Calculated properties

H/Ge(111), reaction GeCl2(g) + H* → GeHCl2* (insertion in a surface bond) at a surface Ge atom, cell cross-section 1.25 nm² parallel to the surface by r²SCAN+rVV10 => product-state bond length of the newly formed Ge–Ge bond 2.43 Å, d(Ge-H) of the new bond, product 1.53 Å